Simulation summary

Q: What does r2SCAN+rVV10 give for La0.37Hf0.34Al0.29O1.67 glass (remark: a learned potential made the glass)?
A: The minimum thermal conductivity κ_min at 300 K from the Cahill model is 0.85 W/m·K, the Cahill minimum lattice thermal conductivity κ_min at high temperature is 0.94 W/m·K, the longitudinal elastic wave speed is 4.81 km/s and the vT is 2.48 km/s.

Q: What does r2SCAN+rVV10 give for amorphous Ge19In16As5Se60 (remark: a learned potential made the glass; its conductivities tend to be high)?
A: The minimum thermal conductivity κ_min at 300 K from the Cahill model is 0.31 W/m·K, the Cahill minimum lattice thermal conductivity κ_min at high temperature is 0.32 W/m·K, the longitudinal elastic wave speed is 2.55 km/s and the vT is 1.39 km/s.